Computed values

Calculations on WPb3O6 [P2_1, #4] with DFT-PBE yield a theoretical density of 9.15 g/cm³, a signed distance to the hull of all other phases (positive above) of 65 meV/atom and a cohesive energy of 5.15 eV/atom.
With DFT-PBEsol, we obtain for PdRh3Sr2 [R-3m, #166] a theoretical density of 8.75 g/cm³ and a D(E_F) of 1.03 per eV per atom.
With r2SCAN+rVV10, we obtain for PbKO2 [R-3m, #166] a theoretical density of 6.87 g/cm³, a signed distance to the hull of all other phases (positive above) of 127 meV/atom, a cohesive energy of 3.70 eV/atom and a D(E_F) of 0.49 per eV per atom.
Calculations on Pu4Rb3O13 [I4/mmm, #139] with DFT (r2SCAN) yield a theoretical density of 7.64 g/cm³, a signed distance to the hull of all other phases (positive above) of 162 meV/atom and a cohesive energy of 5.14 eV/atom.